DFT results

Crystal, Space group, Case, Theory, Remark, Energy of substitution [eV]
Sc6Ru5Sn, C2/m, "lanthanum incorporated on the scandium sublattice (9-fold site), substituted fraction x = 1/12", r2SCAN+SOC, doubtful: it includes the strain energy of another functional's geometry, 1.70
Ga8Te3Se4S, P1, "phosphorus incorporated on the selenium sublattice (site 3 of 4), substituted fraction x = 1/8", LDA, doubtful: it includes the strain energy of another functional's geometry, 1.19
double perovskite Ca3TeO6, -, "phosphorus incorporated on the oxygen sublattice (site 2 of 3), substituted fraction x = 1/24", r²SCAN, -, 6.73
AuCu2GaTe4, I-42m, "cadmium incorporated on the gallium sublattice, substituted fraction x = 1/4", HSE06, -, 0.68
In2Al2As3Sb, P3m1, "germanium incorporated on the antimony sublattice, substituted fraction x = 1/4", PET-OMAD-S (machine-learned potential), -, 0.68
Mg2SiO4, Cmc2_1, "bismuth incorporated on the magnesium sublattice (4-fold site), substituted fraction x = 1/20", HSE06, -, 8.08
SrNiAl2, Cmcm, "silicon incorporated on the aluminum sublattice, substituted fraction x = 1/16", r2SCAN+rVV10, -, -0.35
CuAl3, R-3m, "Sn substituting for Al (site 1 of 4), 1 in 24", PET-OMAD-S (machine-learned potential), -, 0.80
Cu2InMnSe4, I-42m, "gallium incorporated on the indium sublattice, substituted fraction x = 1/4", PBEsol, -, -0.15
AuAl, I4/mcm, "silicon incorporated on the aluminum sublattice, substituted fraction x = 1/16", HSE06, -, 0.59
Pt5Sn2, P4/mmm, "nickel incorporated on the platinum sublattice (12-fold site), substituted fraction x = 1/20", r²SCAN, -, 0.15
thortveitite-type In2Ge2O7, C2/m, "Si substituting for Ge, 1 in 6", SevenNet-0 (machine-learned potential), -, -3.27